First-principles data

Task: estimate the RPBE result for an O dangling bond (backed by one Si) near the interface of amorphous SiO₂ on monolayer MoS₂ (1.6 Å into the amorphous SiO2 from interface 1, total charge 0, reaction: O-H + H′2 → O-H′ + HH′) (remark: one path at one site in one model; the same calculation in HSE06 missed its lab check).
Answer: initial-state energy relative to the isolated neutral passivated site and gas-phase H₂ 0.03 eV, energy of the transition state with respect to a lone neutral passivated site and a free H₂ molecule 2.10 eV and ΔE of the final state (reference: passivated site alone at q = 0 and free H₂) 0.03 eV

Q: What does r2SCAN+rVV10 give for a gain peak (mostly the O-H stretch of OH bonded to Si) in the infrared difference spectrum (after less before, reacting groups only, field normal to the surface, 20 cm-1 line width) of the step O-SiMe3* + SiCl4 → O-SiCl3* + SiMe3Cl (earlier: SiMe3(NMe2) binds at O-H and loses NMe2 as HNMe2) on α-cristobalite SiO2(101) with 4.9 single silanols per nm² (1.6 nm² cell) (remark: not checked against measurements; the product may have lower forms)?
A: The gain in integrated IR intensity per cell, taken as that of one line of matching height is 42 km/mol.

Q: What does LAK on r2SCAN geometries give for an O atom (bonded to 2 In and 1 Ga at 1.87 to 2.16 Å) (the higher in coupling of 2 such) in amorphous InGaZnO_x (In/Ga/Zn molar ratio 3/1/1) (sample 6, generated by quenching, no defect introduced) (remark: such values missed their lab check; a learned potential made the glass)?
A: The ¹⁷O QCC (C_Q) is 4.78 MHz.

Q: What does optB88-vdW//rev-vdW-DF2 give for the dissociation of adsorbed TaF₅ into adsorbed TaF₄ and F on the Ta-covered, Si-terminated TaSi₂(10-12) surface (17.7 Ta nm⁻²) (cell cross-section 1.53 nm^2) (remark: the same calculation in rev-vdW-DF2 missed its lab check on clean surfaces' barriers; an adsorbed state may be short-lived; the layer has a lower arrangement that the search missed; the surface itself rearranges; a lower path, on which other bonds change too, may exist)?
A: The activation energy from the adsorbed reactant is 0.52 eV.